Simulation summary

When Pt(CH2CHCH2)2 adsorbed on Si-terminated PtSi(011) (axes b < a < c) precovered with 3.8 CH3 per nm² (1.58 nm² cell) is calculated with rev-vdW-DF2 (remark: the layer rearranges into a higher form than its reference, and a lower one may exist), the shortest Pt-Si distance (adsorbate Pt, surface Si) is 2.38 Å, the shortest Pt_ads–Pt_surf distance is 2.97 Å, the shortest C-Si distance (adsorbate C, surface Si) is 1.91 Å, the largest Pt-C bond length inside the adsorbate is 2.33 Å and the maximum C–C bond distance in the adsorbate is 1.51 Å.